Computed values

## gaseous Rh(NCMe), name: (acetonitrile)rhodium
ωB97M-V//ωB97X-D3(BJ) results
remark: not checked against measurements; a ground state's spin is unsure; spin-contaminated
adiabatic electron affinity (EA_a): 0.52 eV

## gaseous SnCl(py), name: chloro(pyridine)tin
ωB97M-V//ωB97X-D3(BJ) results
remark: not checked against measurements; a ground state's spin is unsure; spin-contaminated
adiabatic electron affinity (EA_a): 0.85 eV